Li3VO4 (space group C2/m, monoclinic) by r²SCAN → ΔHf -2.45 eV per atom
HfSn2O6 (space group P-31m, trigonal) by GW (G₀W₀@HSE06) → computed VBM–CBM gap 5.25 eV
C10H6Ga2F4N4 (space group C2/m, monoclinic) by SCAN0 → computed VBM–CBM gap 5.84 eV
NbPt2Co (space group P4/mmm, tetragonal) by PET-OMat-S (machine-learned potential) → shear modulus (VRH average) 107.5 GPa, modulus of elasticity (Hill average) 280.5 GPa, elastic constant C11 345.0 GPa, elastic constant C12 195.7 GPa, elastic constant C13 179.2 GPa, elastic constant C33 355.4 GPa